Computed values

r2SCAN run on cobalt monoaluminide(201) slab (P2_13) finished: surface energy = 2.2 J/m²
r²SCAN+rVV10 run on Cd2TiTe4 (I-4) finished: volume = 34 Å³ per atom
r2SCAN run on Mn5Ge (Cmmm) (remark: the magnetic order is undecided) finished: largest atomic moment = 3.72 μB, magnetisation = 0.33 T, size of the spin polarisation at Fermi level = 2 %
r2SCAN run on Sc3Hf7C9 (R-3m) finished: volume = 13 Å³ per atom
r²SCAN+rVV10 run on In3AuAg2O6 (C2/m) finished: density = 8.10 g/cm³, energy above competing phases = 8 meV/atom, cohesive energy = 4.19 eV/atom
r²SCAN+rVV10 run on Cs2Co3Sb3 (P63/mcm) finished: formation energy = 0.1 eV per atom
PBEsol run on PbO2 (P-1) finished: magnetic moment = 0.0 μB per atom
r2SCAN run on Hf17Ge18 (P2_1) finished: bulk modulus = 128 GPa
r2SCAN run on RhScTe(10-12) slab (P6_3mc) finished: surface energy = 0.9 J/m²
r2SCAN run on Pb3Pd5(30-1) slab (C2/c) finished: work function = 4.4 eV
r2SCAN run on MgGeV2O8 (P1), (01-1) surface (remark: may be polar) finished: surface energy = 0.6 J/m²
r2SCAN run on CoTe (P63/mmc) finished: magnetic moment = 0.0 μB per atom
PBEsol run on BiRuLi7 (P3m1) finished: density = 4.16 g/cm³, energy above competing phases = 245 meV/atom, states at Fermi level = 0.34 per eV per atom
HSE06 run on HgSrO2 (R-3m) finished: magnetic moment = 0.0 μB per atom
r2SCAN run on NbMgLi5P4 (Pmmn) finished: density = 2.25 g/cm³, energy above competing phases = 70 meV/atom, cohesive energy = 3.47 eV/atom
r2SCAN run on GaPtTb (Pnma) finished: shear modulus = 31 GPa, Young's modulus = 87 GPa
r²SCAN+rVV10 run on BiCsO2 (R-3) finished: volume = 24 Å³ per atom
r2SCAN run on ZnCdO2(11-20) slab (P3m1) finished: ionization energy = 5.7 eV
r²SCAN+rVV10 run on VAgCs2Se4 (Fddd) finished: formation energy = -1.0 eV per atom
r2SCAN run on Ti6Zr3SbO20 (P2) finished: calculated band gap = 1.3 eV
r2SCAN run on ZnMgS2 (P-4m2) finished: volume = 21 Å³ per atom
r²SCAN+U run on Ni2CuLaSr2Te2O12 (P2_1) finished: calculated least direct gap = 0.68 eV
HSE06 run on HfThO4 (P-4m2) finished: calculated least direct gap = 4.97 eV
HSE06 run on boron trisulfide (Cc) finished: calculated least direct gap = 3.30 eV